We ran rev-vdW-DF2 on the reaction Al(CH3)2* + MoOCl4* → Al(CH3)2Cl* + MoOCl3* on Mo(111) (remark: a reactant or product has no intact minimum) and found that its Mo-Cl bond length in the transition state (breaking bond) is 2.75 Å, its aluminum-chlorine distance in the activated complex (bond being formed) is 2.62 Å, its rigid-slab imaginary frequency at the first-order saddle point, given as a positive number is 119 cm-1 and its Bader charge on the adsorbate in the transition state (net) is -1.94 e.